* monoclinic Hf3TaS2Te5Se [No. 6], -1.5% biaxial strain in the (010) plane: r2SCAN+D3(BJ) longest distance from Ta to its first shell of neighbours 2.823 Å, strain normal to the (010) plane 0.494 %
* monoclinic Ta2Nb7 [No. 12], at 8 GPa: HSE12s density of states within about 0.2 eV of the Fermi level 1.131 states/eV per atom